DFT results

Compound & System & Theory & Remark & Core-level N 1s binding-energy shift (relative to N bonded to 2 C and Ga in gaseous Ga(NMe2)3) [eV] \\
\hline
α-cristobalite SiO2(101) surface with 4.9 single silanol groups per nm² & N atom (in C6H19GaN3; bonded to 2 C and Ga) of reacted Ga(NMe2)3 (turned into C6H19GaN3 (with H from the slab, on O)), θ = 0.61 nm⁻² & HSE06 ΔSCF on r²SCAN+rVV10 geometries & not checked against measurements; other products may be lower & -0.01 \\